With r²SCAN+rVV10, we obtain for Mg at the Ge position in α-germanium monoselenide a nearest-neighbor Mg-Se distance (charge state 0) of 2.57 angstrom, a Mg dopant offset from the lattice site at q = 0 of 0.47 angstrom, a nearest-neighbor Mg-Se distance (charge state -2) of 2.60 angstrom and a Mg dopant offset from the lattice site at q = -2 of 0.52 angstrom.